Computed values

Q: What does r2SCAN with the gap of HSE06, with independent particles give for MgZn3O4 in Cm?
A: The extinction coefficient κ of the film at a wavelength of 248 nm is 0.29 and the 248 nm refractive index (RI) of the film is 1.91.

Q: What does r²SCAN give for Y2O2(O2) in C2/m?
A: The lattice contribution to the thermal conductivity at 300 K, maximized over direction (Boltzmann equation, r2SCAN functional) is 18.69 W/(m K).

Task: estimate the r2SCAN, from the Fermi surface result for Sc2ZrN3 in C2/m.
Answer: directionally averaged Drude plasma energy 5.56 eV

Q: What does r²SCAN give for Sr2AgIn3 in Cm?
A: The CIELAB a* − b* is -6.9.